Computed values

AlCLaO (R-3m, no. 166) by r2SCAN -> me* 0.38 m_0
HgS5Zn4 (R3m, no. 160) by PBEsol -> me* 0.13 m_0
AlF6KSn (P1, no. 1) by PBEsol -> me* 0.74 m_0
Mg3S5SeZn3 (P3m1, no. 156) by LDA -> me* 0.17 m_0
Cd2P2Ra (P-3m1, no. 164) by HSE06 -> me* 0.10 m_0
Ca2MgSe3 (P-3m1, no. 164) by vdW-DF3-opt2 -> me* 0.42 m_0
Pb4SSe2Te (P4/mmm) by BLYP -> me* 0.16 m_0
AlIn4P3Sb2 (Imm2, no. 44) by r2SCAN -> me* 0.06 m_0
Cd4Mg3S5Se2 (R3m, no. 160) by PBEsol -> me* 0.17 m_0
BGa3N2P2 (P-4m2, no. 115) by OFR2 -> me* 0.14 m_0
CdMgSTe3Zn2 (Cm, no. 8) by r2SCAN -> me* 0.18 m_0
GeO8S2 (C2/m, no. 12) by MGGAC -> me* 0.85 m_0